DFT results

Q: What does DFT-r2SCAN give for cubic BaPbScTiO6 (space group F-43m) (remark: doubtful)?
A: The DOS near EF (about ±0.2 eV) is 0.412 states/eV per atom.

Task: estimate the PBEsol+SOC result for cubic BaPbO3 (space group Pm-3m).
Answer: DOS near EF (about ±0.2 eV) 0.406 states/eV per atom

Q: What does DFT-HSE06 give for tetragonal CoCuIn (space group I4mm)?
A: The DOS near EF (about ±0.2 eV) is 0.266 states/eV per atom, the mean Fermi speed is 7.974 10⁵ m/s, the isotropic shear modulus μ (Hill approximation) is 49.55 GPa, the Hill Young's modulus EH is 132.6 GPa, the elastic stiffness constant C11 is 172.8 GPa and the elastic stiffness constant C12 is 108.7 GPa.

Task: estimate the DFT (LDA) result for hexagonal In2Te (space group P6_3/mmc) (on the lattice of In2Se).
Answer: DOS near EF (about ±0.2 eV) 0.362 states/eV per atom

Q: What does WC give for cubic RuNiPtAl (space group F-43m)?
A: The DOS near EF (about ±0.2 eV) is 1.449 states/eV per atom and the mean Fermi speed is 1.624 10⁵ m/s.

Task: estimate the DFT-PBEsol result for tetragonal BaTiSe3 (space group I4/mcm).
Answer: DOS near EF (about ±0.2 eV) 0.108 states/eV per atom

Task: estimate the DFT-PBEsol result for tetragonal LaCoAs (space group I4_1md).
Answer: DOS near EF (about ±0.2 eV) 1.000 states/eV per atom, isotropic shear modulus μ (Hill approximation) 40.70 GPa, Hill Young's modulus EH 109.0 GPa, elastic stiffness constant C11 158.6 GPa, elastic stiffness constant C12 80.92 GPa and elastic stiffness constant C13 89.36 GPa

Q: What does WC give for tetragonal MgSnSe2 (space group P4/mmm)?
A: The DOS near EF (about ±0.2 eV) is 0.073 states/eV per atom.

Q: What does DFT (LDA) give for cubic In7Te (space group Fm-3m) (-1.6% uniaxial strain along [111]) (remark: doubtful: the k-mesh, or the interpolation on it, may be too coarse)?
A: The DOS near EF (about ±0.2 eV) is 0.380 states/eV per atom.

Task: estimate the DFT-PBEsol result for hexagonal PdNi3Si2 (space group P-6m2) (on the lattice of CoNi3Si2).
Answer: DOS near EF (about ±0.2 eV) 0.514 states/eV per atom

Q: What does BEEF-vdW give for Co3Si (space group P63/mmc)?
A: The DOS near EF (about ±0.2 eV) is 1.146 states/eV per atom.

Q: What does DFT (LDA) give for cubic WRh7 (space group Fm-3m)?
A: The DOS near EF (about ±0.2 eV) is 0.949 states/eV per atom.